Computed values

When Rb3NbSe2Te2 (Fmm2) is calculated with DFT-PBEsol, the calculated bandgap is 1.4 eV.
When Ta3NbP4 (Imm2) is calculated with DFT-r2SCAN, the length of lattice vector a is 3.320 Å, the b is 13.27 Å, the c-axis length is 5.751 Å, the density ρ is 9.953 g/cm^3, the mean nearest-neighbor separation is 2.533 Å and the separation of the closest pair of atoms is 2.532 Å.
We ran r2SCAN+rVV10 on Ni substituting for Ge in orthorhombic CuGeO3 (Pmma) (1 in 6) (remark: not the ground state; doubtful) and found that its substitution energy E_sub is 3.5 eV.
When molybdenum-site manganese in wolframite-type ZnMoO4 (1 of 4 replaced) is calculated with WC, the net magnetic moment of the simulation cell (spin only) is 1 μB and the largest atomic spin magnetic moment is 1.824 μB.
We ran HSEsol on phosphorus-site sulfur (next to 3 Nb and 3 Ti) in TiNb3C2P2 (P3m1, No. 156) (1 of 8 replaced) and found that its average DOS within approximately ±0.4 eV of the Fermi level is 0.240 states/eV per atom.
When undoped WO3 (phase not stated) is measured, the band gap is 2.8 eV (indirect, approximate). We ran DFT-PBEsol on tungsten-site molybdenum in WO3 (Pbcm, No. 57) (1 of 8 replaced) and found that its calculated max. energy gap near EF is 1.167 eV and its calculated gap between the highest occupied and lowest unoccupied levels is 1.167 eV.
When a neutral antimony antisite on the tellurium site in Sb3Te2 (R-3m, No. 166) (65-atom supercell) is calculated with DFT-r2SCAN, the average DOS within approximately ±0.4 eV of the Fermi level is 0.493 states/eV per atom.
When palladium-site gallium in L12 Pd3Sn (Pm-3m, No. 221) (1 of 24 replaced) is calculated with DFT-PBEsol, the substitution energy E_sub is 0.0 eV.
We ran DFT-HSE06 on a neutral indium antisite on the bismuth site in InAuCuBi (P3m1, No. 156) (36-atom simulation cell, with respect to the elemental phases) (remark: doubtful: it includes the strain energy of another functional's geometry) and found that its E_f is -0.3 eV.
When the (101) surface of YScAs (P4/nmm) (10.8 Å film) is calculated with r2SCAN+SOC, the average DOS within approximately ±0.2 eV of the Fermi level is 1.130 states/eV per atom.
We ran MACE-MPA-0 (machine-learned potential) on a neutral vacancy on the ruthenium sublattice (4-fold site) in Nb3Ru5B2 (P4/mbm, No. 127) (40-atom simulation cell, with respect to the elemental phases) and found that its E_f is 2.5 eV.
We ran SCAN+rVV10 on AuAsTe (C2/m, No. 12) and found that its calculated bandgap is 0.0 eV.
We ran DFT-r2SCAN on indium-site cadmium (site 3 of 3) in Ca2In8Ga (Cmmm, No. 65) (1 of 24 replaced) and found that its average DOS within approximately ±0.4 eV of the Fermi level is 0.434 states/eV per atom.
When indium-site tin in Pt3In (C2/m, No. 12) (1 of 8 replaced) is calculated with DFT-r2SCAN, the substitution energy E_sub is 0.4 eV.
When selenium-site tellurium (site 2 of 3) in HfSn3S5Se3 (Cm, No. 8) (1 of 6 replaced) is calculated with PET-OMat-S (machine-learned potential), the substitution energy E_sub is 0.4 eV.
We ran DFT-r2SCAN on silver-site cadmium (3-fold site) in Ag2VAsO6 (P-1, No. 2) (1 of 8 replaced) and found that its net magnetic moment of the simulation cell (spin only) is 1 μB and its largest atomic spin magnetic moment is 0.654 μB.
When magnesium-site ruthenium in Mg3N2 (Ia-3, No. 206) (1 of 24 replaced) is calculated with DFT-HSE06 (remark: doubtful: the result may have an error that comes from the set-up or the analysis), the mean dopant-site bond length (CN = 4) is 2.147 Å.
We ran WC on BaGa2O4 (P6322, No. 182) (remark: doubtful) and found that its directional harmonic mean hole mass ⟨1/mh*⟩⁻¹ is 2.063 m_e.
We ran MACE-MPA-0 (machine-learned potential) on a neutral Re-on-Se antisite (site 1 of 4) in NbW2ReSe8 (Imm2) (24-atom cell, from the pure elements) (remark: doubtful: it includes the strain energy of another functional's geometry) and found that its E_f is 4.8 eV.
When TiNi2Cu (Pmmn, No. 59) is calculated with EAM (force field), the average volume per atom is 13 A^3/atom.
We ran vdW-DF3-opt2 on a neutral Ge vacancy in CaZnGe (P63/mmc) (24-atom cell) and found that its average DOS within approximately ±0.4 eV of the Fermi level is 0.360 states/eV per atom.
When Mg2Cd4Hg2AsTe7 (P1, No. 1) (dopants far apart) is calculated with DFT-r2SCAN, the length of lattice vector a is 9.126 Å, the b is 9.133 Å, the c-axis length is 14.49 Å and the shortest As···As pair distance d_min is 7.929 Å.
We ran LAK on oxygen-site nitrogen (site 2 of 3) in KLaTi2O6 (P4/mmm, No. 123) (16.7% N doping) and found that its net magnetic moment of the simulation cell (spin only) is 1 μB and its largest atomic spin magnetic moment is 0.577 μB.
When the (100) surface of Hf2Zr2CN (Cmmm) (7.5 Å film) is calculated with DFT-r2SCAN, the mean nearest-neighbor separation is 2.225 Å, the vertical distance between the film's topmost and bottommost nuclei is 6.617 Å and the separation of the closest pair of atoms is 2.175 Å.
We ran DFT-HSE06 on the (100) surface of V5Cr (Cmmm) (6.2 Å film) and found that its work function φ is 4.9 eV.
When LaHO2 (P21/m, No. 11) is calculated with DFT-r2SCAN, the G_VRH is 39.92 GPa, the VRH Young's modulus is 104.7 GPa, the Poisson's ratio (Voigt–Reuss–Hill average) is 0.311, the polycrystalline P-wave velocity is 5.227 km s⁻¹, the shear sound speed (polycrystalline) is 2.735 km s⁻¹ and the Debye temperature from elastic constants is 383.8 K.
We ran DFT-HSE06 on CuAlTiS4 (Imma) and found that its average DOS within approximately ±0.4 eV of the Fermi level is 0.027 states/eV per atom.
We ran DFT-PBEsol on LaMnRhGe2 (I-4m2, No. 119) and found that its average DOS within approximately ±0.4 eV of the Fermi level is 0.692 states/eV per atom and its largest atomic spin magnetic moment is 2.669 μB.
When Sr2MgBi2 (Cmc21) is calculated with PET-OMat-S (machine-learned potential), the enthalpy of formation is -0.8 eV atom⁻¹.
We ran MVS on the (001) surface of VMo2 (I4/mmm) (4.6 Å film) (remark: doubtful) and found that its average DOS within approximately ±0.2 eV of the Fermi level is 1.084 states/eV per atom, its spin polarization near the Fermi level is 19.31 % and its largest atomic spin magnetic moment is 1.173 μB.
When a neutral vacancy on the selenium sublattice in Rb2FeSe2O6 (R-3m, No. 166) (44-atom supercell) is calculated with DFT-r2SCAN, the average outward movement of the atoms coordinating the defect site is 0.180 Å and the greatest distance moved by any host atom is 1.750 Å.
When a neutral germanium antisite on the silicon site in GeSiC3 (Cm, No. 8) (50-atom simulation cell, with respect to the elemental phases) is calculated with PET-OMAD-S (machine-learned potential), the E_f is 1.4 eV.